Calculated properties

formula	symmetry	case	functional	remark	isotropic hyperfine constant a_iso of vanadium-51 [MHz]	axial anisotropy (A_∥ − A_iso)/2 of the ⁵¹V hyperfine tensor [MHz]
InGaZnO₄ (indium gallium zinc oxide)	No. 10	vanadium on the Ga site, Ga and Zn ordered in rows, charge +1, spin 1/2, about Cs symmetry, nucleus: V with 5 O at 1.71 to 2.12 Å, part of the defect and with the most spin	r2SCAN on HSE06 geometries	transition-metal guests' couplings missed their lab check; the orbital term is left out, and may be large	-92.1	-102